First-principles data

Within HSE06, the (001) surface plane of intermetallic Au₃CuIn (P2₁/c, no. 14) (8.3 Å thick film) is found to have a work function of 4.41 eV. The (110) surface of NbAs2 (C2/m) (9.3 Å film) was studied in rev-vdW-DF2, where its work function equals 5.15 eV.